At the rev-vdW-DF2 level, SiH2I adsorbed on Br-precovered (7.4 nm⁻²) Si-terminated Mo3Si(110) (slab area 1.35 × 10⁻¹⁴ cm² per cell) (remark: this method missed its lab check on clean surfaces; the layer rearranges into a higher form than its reference, and a lower one may exist) shows a formation energy relative to SiH4(g), HI(g) and H2(g) of -0.42 eV.
At the rev-vdW-DF2 level, Al(CH3CH(CH2)CH3)Cl adsorbed on Al/Cu-terminated θ-CuAl2(101) (remark: this method missed its lab check) shows a formation energy (reference phases: Al(s), CH4(g), HCl(g), H2(g)) of 0.42 eV.
At the RPBE//rev-vdW-DF2 level, SiHI2 on Si-terminated tetragonal WSi2(112) in the presence of preadsorbed iodine (5.6 × 10¹⁴ atoms/cm²) (slab area 1.24 × 10⁻¹⁴ cm² per cell) (remark: the same calculation in rev-vdW-DF2 missed its lab check on clean surfaces; the surface itself rearranges; the layer rearranges into a higher form than its reference, and a lower one may exist; the layer has a lower arrangement that the search missed; may include a further rebuilding of the surface) shows a formation energy relative to HI(g), SiH4(g) and H2(g) of 0.50 eV.
According to rev-vdW-DF2, hydrogen atom adsorbed on Al/Ir-terminated IrAl (110) at an Al(CH3) precoverage of 5.9 per nm² (slab area 1.02 × 10⁻¹⁴ cm² per cell) (remark: this method missed its lab check on clean surfaces) has a formation energy relative to H2(g) of -0.17 eV and a shift in adsorption energy vs. the clean surface (positive if weaker) of 0.45 eV.